First-principles data

According to HSE06 on r²SCAN+rVV10 geometries, a slab model of the tetragonal HfO2 (110) surface (P42/nmc, free-standing, 6 cation layers) (indexed with a = 3.6 Å, b = 3.6 Å, c = 5.2 Å, O adatoms in a peroxo configuration, 1 per 26 Å² cell on each face) (remark: not checked against measurements; it may have no barrier to the lower form; only metastable) has a γ_surf (mean of both faces, relative to the crystal and free O2 at 0 K) of 1.89 J m⁻², an excess energy over the bulk monoclinic (P21/c) polymorph and free O2 molecules at 0 K of 665.7 meV per cation and an abs(E_vac(top face) − E_vac(bottom face)) of 0.00 eV.